DFT results

Within optB88-vdW//rev-vdW-DF2, the reaction Cu(hfac)(cod)(g) + 4/3 (CH3)3CNH2(g) → Cu(s) + 11/8 cyclo[CHCHCHCHCHCHCHCH](g) + 4/3 CH3C(CH2)CH3(g) + 2 CO(g) + 2/3 N2(g) + 6 HF(g) (cod: 1,5-cyclooctadiene, hfac: hexafluoroacetylacetonate) (remark: this method missed its lab check, putting depositions too far uphill) is found to have a reaction energy (electronic) of 3.99 eV, a reaction free energy ΔG(T = 200 °C, p_i = 1 bar for each gas) of -3.48 eV, a reaction free energy ΔG(T = 300 °C, p_i = 1 bar for each gas) of -4.88 eV and a reaction free energy ΔG(T = 400 °C, p_i = 1 bar for each gas) of -6.28 eV.

Within r2SCAN+rVV10//rev-vdW-DF2, the reaction Co(iPr-dad)2(g) + Si2H6(g) → CoSi2(s) + 4 CH3CCH(g) + 4 HCN(g) + 9 H2(g) (iPr-dad: 1,4-diisopropyl-1,4-diazabutadiene) (remark: this method missed its lab check, putting depositions too far uphill) is found to have a reaction energy (electronic) of 15.97 eV, a reaction free energy ΔG(T = 200 °C, p_i = 1 bar for each gas) of 3.46 eV, a reaction free energy ΔG(T = 300 °C, p_i = 1 bar for each gas) of 1.29 eV and a reaction free energy ΔG(T = 400 °C, p_i = 1 bar for each gas) of -0.89 eV.

the reaction Rh(acac)(cod)(g) + 22 HCOOH(g) → Rh(s) + 35 CO(g) + 41/2 H2(g) + 11 H2O(g) (acac: acetylacetonate, cod: 1,5-cyclooctadiene) was studied in rev-vdW-DF2 (remark: this method missed its lab check, putting depositions too far uphill), where its reaction energy (electronic) equals 39.48 eV, its reaction free energy ΔG(T = 200 °C, p_i = 1 bar for each gas) equals 3.63 eV, its reaction free energy ΔG(T = 300 °C, p_i = 1 bar for each gas) equals -2.55 eV and its reaction free energy ΔG(T = 400 °C, p_i = 1 bar for each gas) equals -8.74 eV.

the reaction 7 Ti5Si3(s) + SiH3N(CH3)2(g) → 11/2 Ti5Si4(s) + 9/2 TiH2(s) + 2 TiC(s) + TiN(s) was studied in rev-vdW-DF2 (remark: not checked against measurements), where its reaction energy (electronic) equals -9.80 eV, its reaction free energy ΔG(T = 200 °C, p_i = 1 bar for each gas) equals -8.61 eV, its reaction free energy ΔG(T = 300 °C, p_i = 1 bar for each gas) equals -8.28 eV and its reaction free energy ΔG(T = 400 °C, p_i = 1 bar for each gas) equals -7.93 eV.

Within optB88-vdW//rev-vdW-DF2, the net reaction TiI4(g) + 2SiCl4(g) + 6H2(g) = TiSi2(s) + 8HCl(g) + 4HI(g) (remark: this method missed its lab check, putting depositions too far uphill) is found to have a reaction energy (electronic) of 9.57 eV, a reaction free energy ΔG(T = 200 °C, p_i = 1 bar for each gas) of 7.17 eV, a reaction free energy ΔG(T = 300 °C, p_i = 1 bar for each gas) of 6.69 eV and a reaction free energy ΔG(T = 400 °C, p_i = 1 bar for each gas) of 6.22 eV.

Within rev-vdW-DF2, MoSi2(s) deposition via Mo(N(CH3)2)4(g) + 2 SiH3CH3(g) → MoSi2(s) + 4 CH3NCH2(g) + 5 H2(g) + 2 CH3(g) (remark: this method missed its lab check, putting depositions too far uphill) is found to have a reaction energy (electronic) of 5.84 eV, a reaction free energy ΔG(T = 200 °C, p_i = 1 bar for each gas) of -0.29 eV, a reaction free energy ΔG(T = 300 °C, p_i = 1 bar for each gas) of -1.37 eV and a reaction free energy ΔG(T = 400 °C, p_i = 1 bar for each gas) of -2.45 eV.

the reaction 3 Al(CH3CH(CH2)CH3)3(g) + Ni(CH2CHCH2)2(g) → NiAl(s) + 2 Al(CH3CH(CH2)CH3)2(CH2CHCH2)(g) + 5 CH3C(CH2)CH3(g) + 5/2 H2(g) was studied in r2SCAN+rVV10//rev-vdW-DF2 (remark: this method missed its lab check, putting depositions too far uphill), where its reaction energy (electronic) equals 1.69 eV, its reaction free energy ΔG(T = 200 °C, p_i = 1 bar for each gas) equals -2.88 eV, its reaction free energy ΔG(T = 300 °C, p_i = 1 bar for each gas) equals -3.70 eV and its reaction free energy ΔG(T = 400 °C, p_i = 1 bar for each gas) equals -4.52 eV.

Within r2SCAN+rVV10//rev-vdW-DF2, the reaction Hf(N(CH3)2)3Cp(g) + (CH3)3CNH2(g) → HfN(s) + CpH(g) + CH3C(CH2)CH3(g) + 5/2 HN(CH3)2(g) + 1/2 CH3NCH2(g) (remark: this method missed its lab check, putting depositions too far uphill) is found to have a reaction energy (electronic) of 1.25 eV, a reaction free energy ΔG(T = 200 °C, p_i = 1 bar for each gas) of -1.17 eV, a reaction free energy ΔG(T = 300 °C, p_i = 1 bar for each gas) of -1.62 eV and a reaction free energy ΔG(T = 400 °C, p_i = 1 bar for each gas) of -2.07 eV.

Within RPBE//rev-vdW-DF2, the reaction 4 Ti(CH3)Cl3(g) + 3/2 N2H4(g) → TiN(s) + 3 TiCl4(g) + 4 CH3(g) + 2 NH3(g) (remark: this method missed its lab check, putting depositions too far uphill) is found to have a reaction energy (electronic) of 1.52 eV, a reaction free energy ΔG(T = 200 °C, p_i = 1 bar for each gas) of -0.88 eV, a reaction free energy ΔG(T = 300 °C, p_i = 1 bar for each gas) of -1.30 eV and a reaction free energy ΔG(T = 400 °C, p_i = 1 bar for each gas) of -1.71 eV.

Within rev-vdW-DF2, the reaction IrCl(CO)3(g) + Zn(C2H5)2(g) → Ir(s) + Zn(C2H5)Cl(g) + 1/2 C2H4(g) + 1/2 C2H6(g) + 3 CO(g) (remark: this method missed its lab check, putting depositions too far uphill) is found to have a reaction energy (electronic) of 0.98 eV, a reaction free energy ΔG(T = 200 °C, p_i = 1 bar for each gas) of -1.14 eV, a reaction free energy ΔG(T = 300 °C, p_i = 1 bar for each gas) of -1.54 eV and a reaction free energy ΔG(T = 400 °C, p_i = 1 bar for each gas) of -1.94 eV.

Within optB88-vdW//rev-vdW-DF2, the reaction Ni(iPr-dad)2(g) + SiH4(g) → NiSi(s) + 2 iPr-dad(g) + 2 H2(g) (iPr-dad: 1,4-diisopropyl-1,4-diazabutadiene) (remark: this method missed its lab check, putting depositions too far uphill) is found to have a reaction energy (electronic) of -0.07 eV, a reaction free energy ΔG(T = 200 °C, p_i = 1 bar for each gas) of -1.74 eV, a reaction free energy ΔG(T = 300 °C, p_i = 1 bar for each gas) of -2.06 eV and a reaction free energy ΔG(T = 400 °C, p_i = 1 bar for each gas) of -2.38 eV.

the reaction Cu(hfac)(vtms)(g) + 2 Al(CH3)3(g) → CuAl(s) + Al(hfac)(CH3)2(g) + vtms(g) + 1/2 CH3CCH(g) + 5/2 CH4(g) (hfac: hexafluoroacetylacetonate, vtms: vinyltrimethylsilane, SiC5H12) was studied in rev-vdW-DF2 (remark: this method missed its lab check, putting depositions too far uphill), where its reaction energy (electronic) equals -2.66 eV, its reaction free energy ΔG(T = 200 °C, p_i = 1 bar for each gas) equals -3.57 eV, its reaction free energy ΔG(T = 300 °C, p_i = 1 bar for each gas) equals -3.75 eV and its reaction free energy ΔG(T = 400 °C, p_i = 1 bar for each gas) equals -3.93 eV.